Q: What does r2SCAN+rVV10 shifted to the HSE06 gap give for C11H16N2O6Zn (P1)?
A: The index of refraction at 589 nm along a principal axis tilted 10° from b is 1.55, the refractive index at 16° from [001] at a wavelength of 589 nm is 1.71 and the refractive index for 589 nm light polarised at an angle of 43° to the a-axis is 1.77.

Task: estimate the r2SCAN shifted to the HSE06 gap result for NdGdZn2As2O2 (P4mm).
Answer: refractive index for 589 nm light polarised normal to the c axis 3.40 and index of refraction for c-polarized light (589 nm) 3.11

Task: estimate the r2SCAN+rVV10 shifted to the HSE06 gap result for Ba3P2Se8 (P21/c).
Answer: refractive index for 589 nm light polarised at an angle of 25° to the a-axis 2.57, n (E ∥ b, λ = 589 nm) 2.68 and refractive index at 25° from [001] at a wavelength of 589 nm 2.69

Q: What does r2SCAN shifted to the HSE06 gap give for calcium rhodium vanadium oxide (Ca2RhVO6) (P2_1/c)?
A: The refractive index for 589 nm light polarised at an angle of 47° to the a-axis is 3.74, the refractive index at 12° from [001] at a wavelength of 589 nm is 3.76 and the n (E ∥ b, λ = 589 nm) is 3.98.

Task: estimate the r2SCAN shifted to the HSE06 gap result for BiSbO3 (C2/c).
Answer: n (E ∥ b, λ = 589 nm) 2.38, refractive index for 589 nm light polarised at an angle of 42° to the a-axis 2.42 and refractive index at 27° from [001] at a wavelength of 589 nm 2.47

Q: What does r2SCAN+U+rVV10 shifted to the HSE06 gap give for V3OF11 (P-1)?
A: The refractive index for 589 nm light polarised at an angle of 43° to the a-axis is 1.66, the index of refraction at 589 nm along a principal axis tilted 42° from b is 1.83 and the refractive index (589 nm, nearly ⊥ ab plane) is 1.89.

Q: What does r2SCAN shifted to the HSE06 gap give for Ac3NpO6Cl3 (P6_3/m)?
A: The refractive index for 589 nm light polarised normal to the c axis is 2.04 and the index of refraction for c-polarized light (589 nm) is 2.10.

Q: What does r2SCAN+rVV10 shifted to the HSE06 gap give for C2H6N8O5 (P-1)?
A: The index of refraction at 589 nm along a principal axis tilted 29° from b is 1.66, the refractive index for 589 nm light polarised at an angle of 19° to the a-axis is 1.78 and the refractive index at 24° from [001] at a wavelength of 589 nm is 1.90.

Task: estimate the r2SCAN+rVV10 shifted to the HSE06 gap result for Rb3DyY2Se6 (C2/m).
Answer: refractive index along c* at a wavelength of 589 nm 2.30, n (E ∥ b, λ = 589 nm) 2.43 and n (E ∥ a, λ = 589 nm) 2.43

Q: What does r2SCAN+rVV10 shifted to the HSE06 gap give for PuHCl3 (P-1)?
A: The index of refraction at 589 nm along a principal axis tilted 18° from b is 1.82, the refractive index for 589 nm light polarised at an angle of 30° to the a-axis is 1.83 and the refractive index at 14° from [001] at a wavelength of 589 nm is 1.88.

Task: estimate the r2SCAN+rVV10 shifted to the HSE06 gap result for Rb2GeS3 (C2/m).
Answer: n (E ∥ b, λ = 589 nm) 1.93, refractive index for 589 nm light polarised at an angle of 9° to the a-axis 2.04 and refractive index (589 nm, nearly ⊥ ab plane) 2.05

Q: What does r2SCAN shifted to the HSE06 gap + SOC give for rubidium thallium lead chloride (Rb2Tl2PbCl6) (C2/m)?
A: The refractive index at 33° from [001] at a wavelength of 589 nm is 1.90, the refractive index for 589 nm light polarised at an angle of 53° to the a-axis is 1.95 and the n (E ∥ b, λ = 589 nm) is 1.96.

Task: estimate the r2SCAN+rVV10 shifted to the HSE06 gap result for silver scandium chloride (Ag2ScCl5) (Cmcm).
Answer: n (E ∥ a, λ = 589 nm) 1.88, n (E ∥ b, λ = 589 nm) 1.88 and index of refraction for c-polarized light (589 nm) 1.91

Task: estimate the r2SCAN+rVV10 shifted to the HSE06 gap result for C17H11MnN5S2 (C2/c).
Answer: refractive index for 589 nm light polarised at an angle of 6° to the a-axis 1.65, refractive index (589 nm, nearly ⊥ ab plane) 2.03 and n (E ∥ b, λ = 589 nm) 2.04

Task: estimate the r2SCAN+rVV10 shifted to the HSE06 gap result for Co(SH)S (P2_1/m).
Answer: refractive index at 33° from [001] at a wavelength of 589 nm 3.33, n (E ∥ b, λ = 589 nm) 3.71 and refractive index for 589 nm light polarised at an angle of 16° to the a-axis 4.02

Task: estimate the r2SCAN shifted to the HSE06 gap result for gadolinium mercury oxide (Gd2HgO4) (C2/m).
Answer: n (E ∥ b, λ = 589 nm) 2.09, refractive index for 589 nm light polarised at an angle of 56° to the a-axis 2.11 and refractive index at 24° from [001] at a wavelength of 589 nm 2.24

Task: estimate the r2SCAN+U+rVV10 shifted to the HSE06 gap result for Co3MnO8 (R-3m).
Answer: refractive index for 589 nm light polarised normal to the c axis 3.34 and index of refraction for c-polarized light (589 nm) 2.53

Task: estimate the r2SCAN+U shifted to the HSE06 gap result for LiBaVF6 (C2).
Answer: refractive index for 589 nm light polarised at an angle of 15° to the a-axis 1.47, n (E ∥ b, λ = 589 nm) 1.48 and refractive index at 15° from [001] at a wavelength of 589 nm 1.49

Task: estimate the r2SCAN shifted to the HSE06 gap result for europium perchlorate (P6_3/m).
Answer: refractive index for 589 nm light polarised normal to the c axis 2.24 and index of refraction for c-polarized light (589 nm) 3.10

Task: estimate the r2SCAN+rVV10 shifted to the HSE06 gap result for Rb4InAsCl12 (P4/mmm).
Answer: refractive index for 589 nm light polarised normal to the c axis 2.04 and index of refraction for c-polarized light (589 nm) 2.31

Task: estimate the r2SCAN shifted to the HSE06 gap result for K2CaNb2O7 (I4/mmm).
Answer: refractive index for 589 nm light polarised normal to the c axis 2.05 and index of refraction for c-polarized light (589 nm) 2.11

Q: What does r2SCAN shifted to the HSE06 gap give for cadmium plutonium oxide (Cd3PuO6) (R-3)?
A: The refractive index for 589 nm light polarised normal to the c axis is 2.30 and the index of refraction for c-polarized light (589 nm) is 2.28.

Task: estimate the r2SCAN shifted to the HSE06 gap result for SrCaCr2O8 (I-4m2).
Answer: refractive index for 589 nm light polarised normal to the c axis 2.05 and index of refraction for c-polarized light (589 nm) 2.17

Q: What does r2SCAN shifted to the HSE06 gap give for strontium copper aluminum sulfide (SrCuAlS3) (P2_1/m)?
A: The refractive index at 34° from [001] at a wavelength of 589 nm is 2.48, the refractive index for 589 nm light polarised at an angle of 51° to the a-axis is 2.59 and the n (E ∥ b, λ = 589 nm) is 2.60.

Q: What does r2SCAN+U shifted to the HSE06 gap give for vanadium(IV) carbonate (C2/c)?
A: The refractive index for 589 nm light polarised at an angle of 26° to the a-axis is 1.77, the n (E ∥ b, λ = 589 nm) is 1.94 and the refractive index at 43° from [001] at a wavelength of 589 nm is 2.23.

Q: What does r2SCAN shifted to the HSE06 gap give for TlAlP2S7 (C2)?
A: The refractive index (589 nm, nearly ⊥ ab plane) is 2.35, the n (E ∥ b, λ = 589 nm) is 2.42 and the refractive index for 589 nm light polarised at an angle of 5° to the a-axis is 2.51.

Q: What does r2SCAN+U shifted to the HSE06 gap give for RbKCrO3 (P-1)?
A: The index of refraction at 589 nm along a principal axis tilted 26° from b is 1.76, the refractive index at 39° from [001] at a wavelength of 589 nm is 1.90 and the refractive index for 589 nm light polarised at an angle of 32° to the a-axis is 1.92.

Q: What does r2SCAN shifted to the HSE06 gap + SOC give for sodium lead lanthanum chloride (NaPb2LaCl8) (P2/m)?
A: The refractive index at 30° from [001] at a wavelength of 589 nm is 1.92, the refractive index for 589 nm light polarised at an angle of 30° to the a-axis is 1.95 and the n (E ∥ b, λ = 589 nm) is 1.97.

Task: estimate the r2SCAN+U+rVV10 shifted to the HSE06 gap result for cesium thulium manganese bromide (CsTmMnBr6) (P312).
Answer: refractive index for 589 nm light polarised normal to the c axis 1.78 and index of refraction for c-polarized light (589 nm) 1.77

Task: estimate the r2SCAN+rVV10 shifted to the HSE06 gap result for TlNdP2S7 (P2_1/c).
Answer: n (λ = 589 nm, E nearly ⊥ bc) 2.49, n (E ∥ b, λ = 589 nm) 2.52 and refractive index at 3° from [001] at a wavelength of 589 nm 2.56

Q: What does r2SCAN+rVV10 shifted to the HSE06 gap give for BaBAsS4 (Pnma)?
A: The n (E ∥ a, λ = 589 nm) is 2.22, the n (E ∥ b, λ = 589 nm) is 2.66 and the index of refraction for c-polarized light (589 nm) is 2.45.

Task: estimate the r2SCAN shifted to the HSE06 gap result for rubidium sodium indium oxide (Rb2NaInO3) (Cmme).
Answer: n (E ∥ a, λ = 589 nm) 1.79, n (E ∥ b, λ = 589 nm) 1.82 and index of refraction for c-polarized light (589 nm) 1.80